Calculated properties

Crystal  Symmetry  Theory  Result
delafossite EuCuO2  -  PBE  net moment 1.5 μB per atom
Zr4CoAl2  Cmmm  r2SCAN  largest atomic moment 1.64 μB; magnetisation 0.11 T; size of the spin polarisation at Fermi level 12 %; lead of parallel spins over the best other order 2 meV per magnetic atom
G-La2Si2O7  P21/c, monoclinic  DD-r2SCANH with spin-orbit coupling  excess of the least direct gap over the band gap by DD-r2SCANH 0.00 eV
K2Mn3CuP3  P4/nmm, tetragonal  r2SCAN  density 3.70 g/cm³; energy above competing phases 38 meV/atom; cohesive energy 3.40 eV/atom